| crystal | space group | method | colour CIELAB (L*) | colour CIELAB (a*) | colour CIELAB (b*) | colour CIELAB (C*) |
|---|---|---|---|---|---|---|
| YGaGe (yttrium gallium germanide) | Cc, #9 | r²SCAN | 76 | 1 | 2 | 2 |
| HfNi4As2 | P42/mnm | r²SCAN | 73 | -1 | 2 | 2 |